First-principles data

| Compound | Symmetry | Case | Method | Remark | Result |
|---|---|---|---|---|---|
| CaCo2O6 | P-31m | +0.75% uniaxial strain along [11-20] | DFT (r2SCAN) | - | near-E_F spin polarization -100 %; largest single-site spin moment (m_max) 1.088 μ_B; stress along the uniaxial loading direction (positive for tension) 1.069 GPa |
| tetragonal MnSb2 | I4/mcm | - | LDA (VWN) | doubtful | near-E_F spin polarization 9.46 % |
| rhombohedral InCrO2 | R-3m | +1% (11-20) biaxial strain | DFT-PBEsol | doubtful | near-E_F spin polarization 68.91 % |
| cubic CoPd7 | Fm-3m | - | BLYP | - | near-E_F spin polarization -48.80 %; largest single-site spin moment (m_max) 2.114 μ_B |
| orthorhombic CoGe2 | Pnnm | using the IrGe2 cell parameters | DFT (r2SCAN) | doubtful | near-E_F spin polarization 23.96 % |
| MgVCl6 | R-3 | on the lattice of MgCrCl6 | DFT (r2SCAN) | - | near-E_F spin polarization 100 %; largest single-site spin moment (m_max) 1.139 μ_B |
| orthorhombic Nb3Ru6Mn2Fe | Immm | - | hybrid DFT (HSE06) | - | near-E_F spin polarization 47.96 %; largest single-site spin moment (m_max) 4.224 μ_B; excess enthalpy over a mechanical mixture of Fm-3m NbRu2Fe and Fm-3m NbRu2Mn -9.462 meV atom⁻¹ |
| Ca2NiPd | Fm-3m | on the lattice of Ca2PtPd | HSEsol | - | near-E_F spin polarization -24.01 % |
| Cr3Al | Fm-3m | on the lattice of Co3Al | DFT-PBEsol | doubtful | near-E_F spin polarization -20.40 % |
| hexagonal LaCuSi | P-6m2 | using the LaZnSi cell parameters | DFT (r2SCAN) | - | near-E_F spin polarization 44.70 %; largest single-site spin moment (m_max) 0.079 μ_B |
| Ti3RuCd2 | P4/mmm | - | r2SCAN+D3(BJ) | - | near-E_F spin polarization -1.45 %; largest single-site spin moment (m_max) 0.942 μ_B |
| cubic FeIr7 | Fm-3m | 5 GPa | AM05 | not the ground state | near-E_F spin polarization 25.73 %; largest single-site spin moment (m_max) 2.576 μ_B |
| cubic NiTaF6 | Fm-3m | - | DFT (r2SCAN) | - | near-E_F spin polarization 29.68 %; largest single-site spin moment (m_max) 1.439 μ_B |
| hexagonal LaCo3Cu2 | P6/mmm | - | DFT (r2SCAN) | - | near-E_F spin polarization -44.57 %; largest single-site spin moment (m_max) 1.669 μ_B |
| cubic Mn4Pd4BiSb3 | P-43m | - | TM | - | near-E_F spin polarization 46.07 %; largest single-site spin moment (m_max) 3.962 μ_B |
| trigonal CoCu2In2 | P3m1 | 4 GPa | DFT (r2SCAN) | doubtful | near-E_F spin polarization -32.70 %; largest single-site spin moment (m_max) 1.482 μ_B |
| monoclinic Mo2InGaO6 | Pm | - | DFT-PBEsol | doubtful | near-E_F spin polarization 42.12 % |
| NiPt3 | Pm-3m | on the lattice of TaPt3 | DFT-PBEsol | doubtful | near-E_F spin polarization -45.69 % |
| cubic K2TaRuO6 | Fm-3m | - | DFT (r2SCAN) | not the ground state | near-E_F spin polarization 51.36 %; largest single-site spin moment (m_max) 1.858 μ_B |
| hexagonal VFeSb | P6_3/mmc | uniaxial [1-100] strain of -3% | MS-PBEl | doubtful | near-E_F spin polarization 16.95 %; largest single-site spin moment (m_max) 1.097 μ_B |
| FeSi | P6/mmm | - | r2SCAN+rVV10 | doubtful | near-E_F spin polarization -38.53 % |
| Dy4Pt4BiSb3 | P-43m | - | hybrid DFT (HSE06) | - | near-E_F spin polarization -90.70 %; largest single-site spin moment (m_max) 5.159 μ_B |
| LaTi2SnC | P4/mmm | - | DFT (r2SCAN) | - | near-E_F spin polarization 47.23 %; largest single-site spin moment (m_max) 0.913 μ_B |
| ZrVCu | Imma | on the lattice of ZrVIr | SCAN | - | near-E_F spin polarization -13.21 %; largest single-site spin moment (m_max) 1.710 μ_B |